## SrNi12 (I4/mmm)
r²SCAN results
density: 8.24 g/cm³
energy above competing phases: 71 meV/atom
cohesive energy: 4.37 eV/atom
states at Fermi level: 1.26 per eV per atom

## IrThPN (P4/nmm, tetragonal), non-spin-polarized
r²SCAN results
volume: 17.2 Å³/atom

## Ta-Co-Ni compound TaCo₂Ni₇ (P4/nmm, tetragonal)
r²SCAN results
volume: 11.2 Å³/atom

## PbAuF8 (P-1)
HSE06 results
energy of formation: -1.31 eV/atom

## Ru2VGa (P4/mmm)
r²SCAN results
net moment: 0.00 μB/atom

## Sr-Al compound SrAl₂ (I4₁/amd, tetragonal)
r²SCAN results
density: 2.85 g/cm³
energy above competing phases: 51 meV/atom
cohesive energy: 3.24 eV/atom
states at Fermi level: 0.66 per eV per atom
lab value: SrAl2 (orthorhombic, Imma): density = 3.12 g/cm³

## LiBe₂CrO₄ (lithium beryllium chromium oxide) (P3m1, trigonal)
r2SCAN+U results
energy of formation: -2.67 eV/atom

## K₃B₆O₁₀Br (R3m, rhombohedral)
PBE results
computed band gap: 5.22 eV

## MnFe₂NiB₂ (manganese iron nickel boride) (Fmm2, orthorhombic)
r²SCAN results
density: 7.42 g/cm³
cohesive energy: 5.19 eV/atom
states at Fermi level: 0.528 per eV per atom

## CaSrSi₂N₄ (C2, monoclinic)
r²SCAN results
volume: 12.6 Å³/atom

## α-MoB
PBE results
computed band gap: 0.00 eV
lab value: band gap = 0 eV (α, metallic, no gap)

## ReTcCoP (rhenium technetium cobalt phosphide) (I4̄, tetragonal)
r²SCAN results
remark: the magnetic order is undecided
largest atomic moment: 0.72 μB
magnetisation: 0.00 T
size of the spin polarisation at Fermi level: 0.0 %
lead of parallel spins over the best other order: -2 meV per magnetic atom

## BeLiPO₄ (Pc, monoclinic)
GW (G0W0@r2SCAN) results
computed band gap: 10.25 eV

## RbSrF₃ (rubidium strontium fluoride) (R3c, rhombohedral)
r²SCAN results
net moment: 0.00 μB/atom

## EuPF₆Br (R3m, rhombohedral)
r2SCAN+rVV10 results
remark: the magnetic order is undecided
largest atomic moment: 6.81 μB
magnetisation: 0.56 T
lead of parallel spins over the best other order: 0.0 meV per magnetic atom

## NbFe₂P₂ (niobium iron phosphide) (Pnma, orthorhombic)
r²SCAN results
bulk modulus: 218 GPa